DFT results

## gas-phase reaction Al(CH3CH(CH3)O)Cl2 → AlHCl2 + CH3C(CH3)O
CCSD(T)//PBE0-D3(BJ) results
remark: the same calculation in ωB97M-V missed its lab check on main-group barriers; the saddle lies below the separated products
enthalpy barrier at 298 K for one step: 127.5 kJ mol⁻¹

## Nb [Im-3m, No. 229], free-standing [111] nanowire (d = 0.49 nm), periodic cell of 3 atoms, current parallel to the wire, at 300 K
r2SCAN results
remark: not checked against measurements; magnetic here, unlike the bulk, perhaps spuriously; functionals differ widely on its moments; another spin state competes
ballistic Landauer conductance: 2.99 G₀
ballistic Landauer conductance per cross-sectional area G/A: 1.21 ×10¹⁵ S/m²
ballistic conductance per area normalized to the bulk value: 0.656
conductivity ratio σ/σ<sub>bulk</sub> assuming equal, constant relaxation times: 0.733
max(G<sub>up</sub>, G<sub>down</sub>)/G<sub>total</sub> in the ballistic limit: 62 %

## electron-impact fragmentation of LaCl<sub>3</sub>(NH<sub>3</sub>) gas into the anion LaCl<sub>3</sub>⁻ and the cation NH<sub>3</sub>⁺
ωB97M-V//ωB97X-D3(BJ) results
remark: not checked against measurements
minimum energy thermochemically required for the reaction at 0 K: 10.00 eV

## low-density amorphous InGaZnO<sub>4</sub> (5.53 g/cm³), O atom (bonded to 2 Ga and 1 Zn; 2.91 Å from the defect) at an O vacancy (charge 0; the missing O was bonded to 1 In, 1 Ga and 1 Zn; nearest metals Ga at 1.5 Å, Zn at 1.7 Å, In at 2.1 Å, Ga at 2.8 Å and Ga at 3.3 Å)
r2SCAN results
remark: such values missed their lab check; a learned potential made the glass
¹⁷O quadrupole coupling constant (C_Q): 5.81 MHz
asymmetry parameter of the nuclear quadrupole interaction: 0.13

## reaction CH<sub>3</sub>OH* + Br* → CH<sub>3</sub>O* + HBr* on Mo(110) precovered with 5.3 Br per nm², slab cell with a surface area of 1.12 nm²
rev-vdW-DF2 results
oxygen-hydrogen distance in the activated complex (bond being broken): 2.24 Å
hydrogen-bromine distance in the activated complex (bond being formed): 1.46 Å
rigid-slab imaginary frequency at the first-order saddle point, given as a positive number: 246 cm⁻¹
Q<sub>ads</sub>^TS (Bader, net): -0.60 e
ΔZPE‡ (forward): -0.14 eV

## Cu-for-Al substitution at the Σ9 (221)[1-10] STGB of CsCl-type RuAl, 1 solute atom per 0.80 nm²
RPBE results
remark: not checked against measurements
E<sub>seg</sub> at the most stable segregation site, relative to a substitutional site in bulk RuAl (negative if bound): -0.39 eV

## gas-phase reaction W(OEt)6 + H2O → W(OH)(OEt)5 + EtOH
transition-state theory on r2SCAN-D4//PBE0-D3(BJ) results
remark: not checked against measurements; the barrier from the reactants' complex may be much higher
log10 of the reaction frequency per molecule (s⁻¹) in 100 Pa of co-reactant at 200 °C: -5.4
log10 of the reaction frequency per molecule (s⁻¹) in 100 Pa of co-reactant at 300 °C: -4.3
log10 of the reaction frequency per molecule (s⁻¹) in 100 Pa of co-reactant at 400 °C: -3.5

## clean TiN (100) facet, reaction MoO2Br2 → MoO2Br* + Br* at a full inhibitor layer of butanethiol (bound by BuSH → C4H9S* + ½ H2; 5.6 per nm²), in-plane cell area 1.78 nm²
r2SCAN+rVV10 results
remark: not checked against measurements; from a constrained structure, not a true saddle; other bonds change too; the inhibitors move aside, over an unknown barrier; the reference layer relaxed to a lower form; the top may be a constrained point on the way into the layer
apparent activation energy relative to the separated reactants: 0.67 eV
change in transition-state energy on inhibition, inhibited minus uninhibited, most favourable site on each surface: 4.87 eV

## (2×2)-O_fcc/Ir(111) at θ_O = 0.25, intact adsorbed Sn(NMe2)4, coverage = 0.98/nm2
r2SCAN on r2SCAN+rVV10 geometries results
remark: partly dissociated, with a bond stretched by over 18%
work function (WF) of the surface with the adsorbed species: 4.38 eV

## SiGe (F-43m) with N on 6.25% of the Ge sites (1.5×10²¹ cm⁻³), ordered alloy, periodic array of neutral dopants, at the undoped r2SCAN lattice, site symmetry 3m, no spin-orbit coupling
TASK on r2SCAN geometries results
remark: not checked against measurements; another form is close in energy, and other methods may prefer it; the conduction band edge is ill-defined
change in energy on doping of the lowest minority-spin level arising from the splitting of the conduction band edge: -0.221 eV
spectral weight, lowest split CBM level (minority spin): 49 %
doping-induced conduction-band-edge shift ΔE<sub>c</sub> for the second-lowest split component (minority spin): 0.198 eV
minority-spin spectral weight carried by the second-lowest level arising from the splitting of the conduction band minimum (CBM): 31 %

## anatase TiO<sub>2</sub>(001) hydroxylated to 4.7 terminal OH groups/nm², Hf atom (in Cl3Hf; bonded to 3 Cl, and to 2 O of the surface) of the adsorbed product of the step O-H* + HfCl4 → O-HfCl3* + HCl, coverage = 0.78/nm2
HSE06 ΔSCF on r2SCAN+rVV10 geometries results
remark: not checked against measurements; the real surface's full reconstruction is left out; the product may have lower forms; less sure for a transition metal in a compound
Hf 4f7/2 BE shift from Hf with 4 bonded Cl neighbors in HfCl<sub>4</sub> vapor: -1.89 eV

## amorphous SiO<sub>2</sub> capped with amorphous ZrO<sub>2</sub>, Zr atom (bonded to 6 O at 1.97 to 2.38 Å; 2.8 Å into the amorphous ZrO2 from the interface) in a stack
HSE06 results
remark: one small model of the interface
Zr IAO charge (ground state): 1.63 e